Simulation summary

compound  system  theory  remark  minimum energy thermochemically required for the reaction at 0 K [eV]
gas-phase electron-impact dissociative ionization e + GeCl₃(NSi₂H₆) → GeCl₃⁺ + NSi₂H₆ + 2e  -  ωB97M-V//ωB97X-D3(BJ)  not checked against measurements  12.30
gas-phase dissociative electron attachment e⁻ + SiH3(OiPr) → SiH2(OiPr)⁻ + H  -  ωB97M-V//ωB97X-D3(BJ)  not checked against measurements  2.55
gas-phase negative ion formation via e⁻ + SiFBr₂I → SiBr₂I + F⁻  -  ωB97M-V//ωB97X-D3(BJ)  not checked against measurements  3.01
gas-phase DEA channel As(SiH₃)₂ + e⁻ → As(SiH₃) + SiH₃⁻  -  CCSD(T)//ωB97X-D3(BJ)  not checked against measurements  1.21
gas-phase dissociative electron attachment e⁻ + ZnMe(OMe) → ZnMe⁻ + OCH3  -  r2SCAN-D4//ωB97X-D3(BJ)  not checked against measurements  2.79
gas-phase dissociative ionization e⁻ + CH2tBu → tBu⁺ + CH2 + 2 e⁻  parent molecule: neopentyl radical  r2SCAN-D4//ωB97X-D3(BJ)  not checked against measurements  10.49
gas-phase ion-pair formation e⁻ + Ir(acac)(CO) → Ir(acac)⁻ + CO⁺ + e⁻  acac: acetylacetonato  PBE0-D3(BJ)//ωB97X-D3(BJ)  not checked against measurements; a ground state's spin is unsure  16.57
gas-phase dissociative electron attachment e⁻ + HfCl4(NHMe2) → HfCl3(NHMe2) + Cl⁻  -  PBE0-D3(BJ)//ωB97X-D3(BJ)  not checked against measurements  1.54
gas-phase dissociative electron attachment e⁻ + Si(NMe2)3(OH) → Si(NMe2)3 + OH⁻  -  PBE0-D3(BJ)//ωB97X-D3(BJ)  not checked against measurements  3.89
gas-phase ion-pair formation e⁻ + CuCp(NMe3) → Cu(NMe3)⁺ + Cp⁻ + e⁻  -  PBE0-D3(BJ)//ωB97X-D3(BJ)  not checked against measurements  7.00
gas-phase ion-pair formation e⁻ + InMe2(GeH3) → InMe2⁺ + GeH3⁻ + e⁻  -  ωB97M-V//ωB97X-D3(BJ)  not checked against measurements  6.79
gas-phase negative ion formation via e⁻ + GaH₂Br → GaHBr + H⁻  -  ωB97M-V//ωB97X-D3(BJ)  not checked against measurements  2.51
gas-phase dissociative ionization e⁻ + WOCl4(OMe2) → WOCl4⁺ + Me2O + 2 e⁻  -  r2SCAN-D4//ωB97X-D3(BJ)  not checked against measurements  10.87
gas-phase negative ion formation via e⁻ + BBr₃(CO) → BBr₂(CO) + Br⁻  -  B2GP-PLYP-D3(BJ)//ωB97X-D3(BJ)  not checked against measurements  -0.53
electron-induced ion-pair dissociation of gaseous FeI(CO)₂ into CO⁺ and FeI(CO)⁻  -  CCSD(T)//ωB97X-D3(BJ)  not checked against measurements  13.02
F⁺ fragment ion production via e⁻ + CF₃NO → CF₂NO + F⁺ + 2e⁻ in the gas phase  parent molecule: trifluoronitrosomethane  ωB97M-V//ωB97X-D3(BJ)  -  21.72
gas-phase electron-impact dissociative ionization e + HNO₃ → HONO⁺ + O + 2e  parent molecule: nitric acid  CCSD(T)//ωB97X-D3(BJ)  -  13.93
gas-phase dissociative ionization e⁻ + RuMeF3 → RuF3 + CH3⁺ + 2 e⁻  -  r2SCAN-D4//ωB97X-D3(BJ)  not checked against measurements; a ground state's spin is unsure  12.29
PH₂⁻ + Cl dissociation channel of electron attachment to an isolated PH₂Cl molecule  -  ωB97M-V//ωB97X-D3(BJ)  not checked against measurements  2.15
gas-phase dissociative ionization e⁻ + SiH2(nPr) → SiH2 + nPr⁺ (rearranged) + 2 e⁻  -  ωB97M-V//ωB97X-D3(BJ)  not checked against measurements  9.58
gas-phase DEA channel MoOCl(OH) + e⁻ → MoOCl + OH⁻  -  B2GP-PLYP-D3(BJ)//ωB97X-D3(BJ)  not checked against measurements  2.86
gas-phase dissociative ionization e⁻ + AlMe2(OSiMe3) → AlMe(OSiMe3)⁺ (rearranged) + CH3 + 2 e⁻  -  PBE0-D3(BJ)//ωB97X-D3(BJ)  not checked against measurements  9.54
the gas-phase dissociative ionization e⁻ + BH3(OMe2) → BH2(OMe2) + H⁺ + 2 e⁻  -  ωB97M-V//ωB97X-D3(BJ)  not checked against measurements  17.85
the gas-phase dissociative electron attachment e⁻ + InHEt2 → InHEt⁻ + C2H5  -  ωB97M-V//ωB97X-D3(BJ)  not checked against measurements  1.19
gas-phase ion-pair formation e⁻ + SiHEt → SiH⁻ + C2H5⁺ + e⁻  -  PBE0-D3(BJ)//ωB97X-D3(BJ)  not checked against measurements  9.70
gas-phase dissociative electron attachment e⁻ + nPrOH → CH3CH2CHOH⁻ + H  parent molecule: 1-propanol  B2GP-PLYP-D3(BJ)//ωB97X-D3(BJ)  not checked against measurements  4.13
gas-phase dissociative electron attachment e⁻ + GaH2(NHMe) → GaH(NHMe) + H⁻  -  CCSD(T)//ωB97X-D3(BJ)  not checked against measurements  2.79
F⁺ fragment ion production via e⁻ + BF(NH₂)₂ → B(NH₂)₂ + F⁺ + 2e⁻ in the gas phase  -  r2SCAN-D4//ωB97X-D3(BJ)  not checked against measurements  24.55
gas-phase dissociative ionization e⁻ + Ta(OEt)2 → Ta(OEt) + OEt⁺ (rearranged) + 2 e⁻  -  r2SCAN-D4//ωB97X-D3(BJ)  not checked against measurements; a ground state's spin is unsure  11.93
gas-phase negative ion formation via e⁻ + MgClBr → MgCl + Br⁻  -  B2GP-PLYP-D3(BJ)//ωB97X-D3(BJ)  not checked against measurements  0.82
gas-phase dissociative electron attachment e⁻ + SiH(NsBu2) → SiH + NsBu2⁻  -  r2SCAN-D4//ωB97X-D3(BJ)  not checked against measurements  3.00
gas-phase electron-impact dissociative ionization e + AlCl(NiPr₂) → Al(NiPr₂)⁺ + Cl + 2e  -  B2GP-PLYP-D3(BJ)//ωB97X-D3(BJ)  not checked against measurements  10.69